Calculated properties

Mo(cyclo[CCHCHCHCHCH])(CO)3 adsorbed on Mo(110) precovered with 11.4 O per nm², 1.75 nm² cell by RPBE//rev-vdW-DF2 (remark: the same calculation in rev-vdW-DF2 missed its lab check on clean surfaces; the layer has a lower arrangement that the search missed) => formation energy referenced to solid Mo and gas-phase CH4, H2O and H2 14.75 eV, adsorption energy difference from the bare surface (positive if weaker) 3.59 eV
gas-phase dissociative electron attachment e⁻ + Mo(iPrCp)2H → Mo(iPrCp)2 + H⁻ by r²SCAN-D4//ωB97X-D3(BJ) (remark: not checked against measurements) => 0 K thermochemical threshold energy 1.96 eV